Crystal & Space group & System & Functional & Remark & Result & observed \\
\hline
BaNi & P6$_{3}$/mmc, hexagonal & - & PBEsol & - & formation energy 0.03 eV atom⁻¹ & - \\
ordered InGaS$_{2.5}$Se$_{0.5}$ & C2, monoclinic & - & r2SCAN & - & softest optical mode frequency at q = 0 (negative if unstable) 58.75 cm⁻¹ & - \\
NaAgPo & P4/nmm, tetragonal & - & HSE06 & doubtful: the gap is so narrow that the bands may be inverted & hole conductivity effective mass (directional harmonic mean) 0.081 m0 & - \\
BaMg$_{2}$O$_{3}$ & Immm, orthorhombic & at p = 4 GPa & DD-r2SCANH & - & theoretical lowest direct band-gap energy E$_{dir}$ 6.460 eV & - \\
ordered CaGe$_{0.5}$Si$_{0.5}$ & Amm2, orthorhombic & - & PET-MAD-S 1.6 (machine-learned potential) & - & compression modulus 48 GPa & - \\
VIrSb & F$\bar{4}$3m, cubic & at p = 2.5 GPa & r2SCAN & - & D(E) averaged from about 0.2 eV below to about 0.2 eV above E$_{F}$ 0.614 states/eV per atom; mean carrier speed at the Fermi energy 2.373 10⁵ m/s; spin polarization near the Fermi level 100 %; maximum spin magnetic moment on a single atom 1.186 μ_B & - \\
Au2Cu2SnBi & I4mm & - & MACE-MPA-0 (machine-learned potential) & without LO-TO splitting & highest Γ-point phonon frequency 162 cm⁻¹ & - \\
La$_{3}$FeBi & R3m, rhombohedral & (0001) biaxial strain, ε = +1% & HSE06 & - & D(E) averaged from about 0.2 eV below to about 0.2 eV above E$_{F}$ 0.681 states/eV per atom; E$_{strained}$ − E$_{unstrained}$ 2.073 meV/atom; half-trace of the in-plane stress tensor (compression negative) 1.062 GPa & - \\
NaInS$_{2}$ & P$\bar{3}$m1, trigonal & - & GW (G₀W₀@HSE06) & - & theoretical band gap E$_{g}$ 3.48 eV & NaInS2 (R-3m): band gap = 2.3 eV \\
Sr$_{2}$Li$_{2}$MgO$_{2}$Se$_{2}$ & I4/mmm, tetragonal & - & r2SCAN & - & static relative permittivity 12.0 & - \\
LuFCl$_{2}$ & C2/c, monoclinic & at p = 8 GPa & r2SCAN & - & V/N 17.7 Å³ per atom & - \\
BaAg2GeS2Te2 & C2 & - & r2SCAN+SOC & - & V/N 28.4 Å³ per atom & - \\